Task: estimate the r2SCAN meta-GGA result for In$_{36}$TcTe$_{18}$Se$_{17}$ (P3m1, #156).
Answer: calculated electronic band gap 0.64 eV